rock-salt zinc monoxide, temperature: 300, bands: hse06, carriers: electrons, doping: 19; AMSET (r2SCAN's bands fitted to HSE06's, without spin-orbit coupling); relative contribution of polar optical phonons to electron scattering in the pure crystal at 300 K 97 %; polar optical phonon scattering rate of electrons in the pure crystal at 300 K 25.4 per ps; Seebeck coefficient calculated with AMSET at 300 K and an electron concentration of 10¹⁹ cm⁻³ -92 μV/K; ratio of the maximum n-type power factor along the best axis to the worst-axis power factor at the same carrier concentration (AMSET, 300 K) 1
Y2CI2 (P-3m1, trigonal), temperature: 300, bands: hse06, carriers: electrons, doping: 19; AMSET (r2SCAN's bands fitted to HSE06's, with spin-orbit coupling); relative contribution of polar optical phonons to electron scattering in the pure crystal at 300 K 96 %; polar optical phonon scattering rate of electrons in the pure crystal at 300 K 65.2 per ps; Seebeck coefficient calculated with AMSET at 300 K and an electron concentration of 10¹⁹ cm⁻³ -306 μV/K